{"compound": "rock-salt indium(III) nitride", "space_group": "Fm-3m", "system": "uniaxial strain ε = +0.5% along [111]", "method": "HSE06", "theoretical E_gap [eV]": 1.01, "experiment": "unstrained InN (wurtzite, P63mc): band gap = 0.67 eV (300 K)"}
{"compound": "monoclinic Cd4Hg2S3TeSe2", "space_group": "Cm", "system": "-3.6% isotropic strain within the (001) plane", "method": "SG4", "volume [Å³ per atom]": 26.5}
{"compound": "tetragonal Fe5Ni", "space_group": "P4/mmm", "system": "uniaxial [001] strain of +3%, laterally clamped", "method": "HSE06", "remark": "not the ground state", "electronic density of states near the Fermi level (within about 0.2 eV) [states/eV per atom]": 0.402, "spin polarization near the Fermi level [%]": -40.08, "maximum local spin moment [μ_B]": 3.256, "energy difference ΔE with respect to the unstrained lattice [meV/atom]": 7.121, "applied uniaxial stress (σ > 0 for tension) [GPa]": 6.068}
{"compound": "orthorhombic Ba2AuCu", "space_group": "Amm2", "method": "LAK", "remark": "doubtful: it includes the strain energy of another functional's geometry", "enthalpy of formation [eV/atom]": -0.41}
{"compound": "monoclinic Al2Si2S5O", "space_group": "Cm", "method": "PBEsol", "modulus of rigidity (Hill average) [GPa]": 47.90, "isotropic Young's modulus in the Voigt–Reuss–Hill (VRH) scheme [GPa]": 119.7, "highest Γ-point phonon frequency of the simulation cell [cm-1]": 730.5, "alloy formation enthalpy from the P-31m parent compounds AlSiO3 and AlSiS3 [meV/atom]": 61.98, "ν_VRH": 0.250, "speed of sound (longitudinal, polycrystalline) [km/s]": 7.239}
{"compound": "Mg3Ca", "space_group": "Pm-3m", "method": "r2SCAN", "theoretical E_gap [eV]": 0.00}
{"compound": "CsKCd2SPo2", "space_group": "Cm", "system": "+3.6% biaxial strain in the (001) plane, other dimensions held", "method": "r2SCAN", "softest optical mode frequency at q = 0 (negative if unstable) [cm-1]": 37.18}
{"compound": "Mg3BN3", "space_group": "P63/mmc", "system": "+0.8% biaxial strain in the (10-10) plane", "method": "mBJ", "theoretical E_gap [eV]": 2.53}
{"compound": "monoclinic CaFeOTe", "space_group": "P21/m", "system": "using the CaFeOSe cell parameters", "method": "HSE06", "net magnetization [μ_B/atom]": 0.00}
{"compound": "trigonal Ga2B4As3N3", "space_group": "P3m1", "method": "MACE-MPA-0 (machine-learned potential)", "enthalpy of formation [eV/atom]": -0.18}
{"compound": "orthorhombic KLiCu2Br4", "space_group": "I222", "system": "uniaxial strain ε = -0.5% along [010]", "method": "CHGNet 0.3.0 (machine-learned potential)", "volume [Å³ per atom]": 28.2}
{"compound": "trigonal SrSbBiO6", "space_group": "P312", "system": "uniaxial strain ε = +1.5% along [11-20]", "method": "PBEsol", "remark": "without LO-TO splitting", "top zone-centre optical mode [cm-1]": 615}